DFT results

cubic NiFeSr2O6 (space group No. 225), neutral O vacancy, cell size N_atoms = 40 by DFT (PBEsol) → maximum local spin moment 2.521 μ_B
rhombohedral GdKS2 (space group No. 166) by HISS → maximum local spin moment 7.011 μ_B